formula, space group, case, theory, remark, result, measured
P2S5, "Fdd2, No. 43", -, MACE-MPA-0 (machine-learned potential), doubtful: it relaxed to a cell whose proportions differ from the given one's by over 8%, formation energy -0.1 eV atom⁻¹, "P2S5 (P-1): formation enthalpy -186 kJ/mol, or -0.275 eV/atom"
Mo2S3Te5W2, "Pm, No. 6", [100] axis strained uniaxially by -1.5%, r2SCAN+D3(BJ), -, unit cell dimension a 5.747 Å; unit-cell parameter b 3.400 Å; c 14.02 Å; ρ 7.849 g/cc; ⟨dNN⟩ 2.524 Å; minimum first-shell distance around W 2.381 Å, -
GeNi2Pd2Si3, "Pm, No. 6", biaxially strained by +1% in the (001) plane, DFT (PBEsol), -, maximum distance from Ni to its first-shell neighbors 2.876 Å; lattice strain Δd/d0 of the (001) planes -1.208 %, -
InGaTe2, I222, -, WC, -, average volume per atom 29 A^3/atom, -